DFT results

* Ag9Cu (P4/mmm), (101) surface, 11.3 Å film: r²SCAN (remark: doubtful) E_vac − EF 4.18 eV
* AlTaY (P4/nmm), neutral antisite Ta on the Al sublattice (Ta_Al), simulation box of 24 atoms: r2SCAN+SOC N(E) within ~0.4 eV of EF 0.863 states/eV per atom
* VMo4Si3 (I4/mcm), (101) surface, 4.3 Å film: PBEsol E_vac − EF 4.51 eV
* CdSn3Zn2O6 (Pm), Cl substituting for O (site 3 of 6), 1 in 12: r2SCAN+rVV10 computed largest eigenvalue gap in the neighborhood of the Fermi level 0.435 eV, computed energy of the lowest unoccupied state relative to the highest occupied state 0.000 eV
* Au4Cu2Li2Zn (C2/m): HSE06 N(E) within ~0.4 eV of EF 0.226 states/eV per atom, ΔE_mix vs. C2/m Au4Cu2Zn3 and C2/m Au4Cu2Li3 -10.23 meV atom⁻¹
* Hf3InZn2 (P4/mmm): r2SCAN+rVV10 ΔEf -0.22 eV atom⁻¹
* Br6Cs2MnSr (P-3m1), (10-10) slab, slab thickness = 13.3 Å: r2SCAN+rVV10 ionisation energy 5.36 eV
* UTi2O6 (C2/m): PBEsol minimum interatomic distance 1.880 Å